Computed values

TiSi₃TaC₅ (P3m1, #156), V_Ti×, 40-atom cell, μ_i = μ_i(pure element) | WC (remark: doubtful: it includes the strain energy of another functional's geometry) | formation enthalpy: 6.04 eV
Al₃FeZr₂ (R3̄m, #166), Zr_Fe×, 24-atom cell, μ_i = μ_i(pure element) | HSE06 (remark: doubtful: it includes the strain energy of another functional's geometry) | formation enthalpy: 0.68 eV
SnAgBaNaS₄ (I4̄, #82), V_Sn×, 32-atom cell, μ_i = μ_i(pure element) | HSE06 (remark: doubtful: it includes the strain energy of another functional's geometry) | formation enthalpy: 6.09 eV
BaAg6P2 (P4/mmm), neutral P vacancy, 36-atom cell, from the pure elements | MACE-MPA-0 (machine-learned potential) | formation enthalpy: 0.88 eV
CdPbS₂ (P1, #1), V_Pb× (site 3 of 3), 24-atom cell, μ_i = μ_i(pure element) | HSE06 (remark: doubtful: it includes the strain energy of another functional's geometry) | formation enthalpy: 2.65 eV
SbTeBr (C2/m, #12), V_Br×, 36-atom cell, μ_i = μ_i(pure element) | r2SCAN+D4+SOC (remark: doubtful: it includes the strain energy of another functional's geometry) | formation enthalpy: 2.10 eV
Ga₃PtBa (I4mm, #107), V_Pt×, 25-atom cell, μ_i = μ_i(pure element) | PET-OMat-S (machine-learned potential) | formation enthalpy: 2.09 eV
Rh₃NbTi₂ (P4/mmm, #123), V_Nb×, 24-atom cell, μ_i = μ_i(pure element) | r2SCAN | formation enthalpy: 2.19 eV
Pb6Cd2SeTe7 (Pm), neutral Te-on-Pb antisite (site 5 of 6), 32-atom cell, from the pure elements | rev-vdW-DF2 (remark: doubtful: it includes the strain energy of another functional's geometry) | formation enthalpy: 1.56 eV
Mo₃TiHf₂N₆ (P1, #1), V_Hf× (site 1 of 2), 36-atom cell, μ_i = μ_i(pure element) | PBEsol | formation enthalpy: 4.27 eV
W2MoReS8 (Imm2), neutral Mo-on-W antisite, 24-atom cell, from the pure elements | HSE06 (remark: doubtful: it includes the strain energy of another functional's geometry) | formation enthalpy: -0.21 eV
NbMoSSe3 (Pmm2), neutral Se-on-S antisite, 24-atom cell, from the pure elements | MACE-MPA-0 (machine-learned potential) (remark: doubtful: it includes the strain energy of another functional's geometry) | formation enthalpy: 0.32 eV
Zn₃AgTi₁₂ (P4/mmm, #123), V_Zn× (site 2 of 2), 32-atom cell, μ_i = μ_i(pure element) | PBEsol | formation enthalpy: 3.31 eV
SnCd₄Se₅ (C2/m, #12), V_Cd× (site 1 of 2), 30-atom cell, μ_i = μ_i(pure element) | HSE06 (remark: doubtful: it includes the strain energy of another functional's geometry) | formation enthalpy: 1.47 eV
Y5PdAl4 (P4/mmm), neutral C interstitial, 40-atom cell, from the pure elements | HSE06 (remark: doubtful: it includes the strain energy of another functional's geometry) | formation enthalpy: -0.45 eV
Pt₃Hf₅ (P6₃/mcm, #193), V_Hf× (8-fold site), 32-atom host supercell, Pt-rich regime | MS-PBEl (remark: doubtful: it includes the strain energy of another functional's geometry) | formation enthalpy: -0.09 eV
Ti₂Hf₂GeSi₇ (C2, #5), V_Si× (next to 3 Hf, 5 Si and 2 Ti), 24-atom cell, μ_i = μ_i(pure element) | PET-OMAD-S (machine-learned potential) | formation enthalpy: 2.44 eV
Ag₃MgCa₄ (P4/mmm, #123), Mg_Ca×, 32-atom cell, μ_i = μ_i(pure element) | r2SCAN | formation enthalpy: 0.25 eV
In2GaAl2N5 (I-4m2), neutral Ga-on-Al antisite, 50-atom cell, from the pure elements | HSE06 (remark: doubtful: it includes the strain energy of another functional's geometry) | formation enthalpy: 1.81 eV
AlSr₃O (Pm3̄m, #221), Hᵢ×, 40-atom cell, μ_i = μ_i(pure element) | r2SCAN | formation enthalpy: -0.69 eV
Al₆N₄PSb (Cm, #8), V_Al× (site 2 of 6), 24-atom cell, μ_i = μ_i(pure element) | SevenNet-0 (machine-learned potential) | formation enthalpy: 1.52 eV
Nb₅TaAs₂P₄ (Cm, #8), V_As× (site 1 of 2), 36-atom cell, μ_i = μ_i(pure element) | r2SCAN | formation enthalpy: 3.99 eV
Fe₃RuSr₄O₁₂ (P4/mmm, #123), V_Fe× (site 1 of 3), 40-atom cell, μ_i = μ_i(pure element) | r2SCAN (remark: doubtful) | formation enthalpy: 5.87 eV
Ga₆N₂P₃As (P3m1, #156), V_N× (site 1 of 2), 36-atom cell, μ_i = μ_i(pure element) | r2SCAN+D3(BJ)-ATM | formation enthalpy: 1.63 eV